Calculated properties

Calculations on the reaction Ru(dmpd)2(g) + 11 O2(g) → Ru(s) + 8 CO2(g) + 6 CO(g) + 11 H2(g) (dmpd: 2,4-dimethylpentadienyl) with rev-vdW-DF2 (remark: this method missed its lab check, putting depositions too far uphill) yield a reaction energy without zero-point or thermal corrections of -35.02 eV, a Gibbs free energy of reaction at 200 °C and 1 bar partial pressure of each gas of -45.26 eV, a Gibbs free energy of reaction at 300 °C and 1 bar partial pressure of each gas of -46.96 eV and a Gibbs free energy of reaction at 400 °C and 1 bar partial pressure of each gas of -48.69 eV. With HSE06, we obtain for F on O's site next to Y on Zr's site in HfZrO4 (Pc) (polar orthorhombic phase, Hf and Zr in alternate (001) planes, charge -1, spin 1/2, on the O site with 1 Hf and 2 Zr at a mean 2.11 Å, about C1 symmetry, nucleus: Zr with 7 O at 2.07 to 2.22 Å, 3.33 Å from the atom with the most spin) (remark: not checked against measurements; this charge is never the stable one; the sign means little, as η is near 1) a ⁹¹Zr quadrupole coupling constant C_Q of 11.3 MHz and a η of 0.93. Calculations on the reaction Si2H6* → 2 SiH3* on Si-terminated TaSi2(10-12) precovered with 6.5 I per nm² (1.53 nm² cell) with optB88-vdW//rev-vdW-DF2 (remark: not checked against measurements; the surface itself rearranges; an adsorbed state may be short-lived; the layer rearranges into a higher form than its reference, and a lower one may exist; the search may have missed a lower arrangement of the layer) yield a reaction energy for separately adsorbed reactants and products of 1.73 eV. Calculations on a C atom (in CH3Al; bonded to 3 H and Al) of reacted AlHMe2 (split into CH3Al (on Co), H (on Co) and CH3 (on Co)) on Co(0001) (clean surface) (adsorbed at a surface density of 1.19 × 10¹⁴ per cm²) with PBEsol ΔSCF on r²SCAN+rVV10 geometries (remark: its lab check passed, but had no case like this; other products may be lower; the hole is probably overscreened in this small cell) yield a C 1s binding energy (referenced to the Fermi level, calibrated to one measured line) of 283.73 eV. Calculations on the step in which adsorbed cyclo[CH(SiCl)CHCHCHCH] gives up Cl to the mixed Ni/Si-terminated NiSi(010) surface (axes b < a < c), leaving cyclo[CH(Si)CHCHCHCH]* with r²SCAN+rVV10//rev-vdW-DF2 (remark: not checked against measurements) yield a reaction energy for separately adsorbed reactants and products of -0.01 eV. With PBEsol, we obtain for randomly distributed substitutional S on Ir sites in cubic Ir (Fm-3m, #225) (concentration of 2.9 per 100 host sites) (remark: not fully relaxed) a mass density of 22.0 g/cc and a volume dilatation referred to a perfect lattice of as many sites (uncertain by no less than 0.5 percentage points) of 0.4 %. Calculations on C_{i} diffusion in orthorhombic rhodium silicide RhSi (Pnma, #62) with r²SCAN+rVV10 on rescaled r²SCAN geometries (remark: not checked against measurements) yield a migration barrier for 3D diffusion without ZPE correction of 1.28 eV and an E_m for 3D diffusion (incl. r2SCAN ZPE) of 1.25 eV. Calculations on a Ga atom (with a share of the trapped electrons; neighbours O at 1.84, 1.89 and 1.92 Å; nearest metal Ga at 2.45 Å; 1.56 Å from the defect) at an O vacancy (charge 0; the missing O was bonded to 2 Ga and 1 Zn; nearest metals Ga at 1.6 Å, Ga at 1.6 Å, Zn at 2.3 Å, Ga at 2.9 Å and Ga at 3.2 Å) in amorphous oxide of Ga and Zn in the atomic ratio 5:1 with r2SCAN (remark: such values missed their lab check; a learned potential made the glass) yield a ⁷¹Ga C_Q of 20.7 MHz and a quadrupole asymmetry parameter η of 0.49. With r²SCAN-D4/SMD//B3LYP-D4, we obtain for the oxidative attack of aqueous H2O2, accompanied by the F⁻ ion, on the Si–Ge bond of the SiGe model cluster SiH2(OH)-GeH3 (nonconcerted oxidation, 3 additional explicit H₂O, 1 M preformed etchant complex) (remark: this method missed its lab check) a Gibbs free energy change from the separated reactants to the product complex at 25 °C of -440.7 kJ mol⁻¹. Calculations on interstitial Ru in zinc-blende CdTe (F-43m) with r²SCAN+rVV10 (remark: this charge state isn't settled) yield a Q_Bader(Ru), q = +2 of 0.32 e. Calculations on gaseous SnF4(PH3) (name: tetrafluoro(phosphine)tin) with G0W0@ωB97X-D3(BJ)//ωB97X-D3(BJ) yield a binding energy of occupied level 1, counted from the highest, with levels of like energy grouped of 12.4 eV. Calculations on interstitial O in amorphous InGaZnO4 (cooled at 270 K/ps) (charge -2, as an oxide ion, with O bonded to Ga at 1.85 Å, Ga at 2.00 Å, Ga at 2.07 Å, In at 2.34 Å) with r2SCAN (remark: a learned potential made the glass) yield a highest harmonic wavenumber of the defect with the host atoms frozen of 646 1/cm and a Bader charge on that O atom of -1.34 e.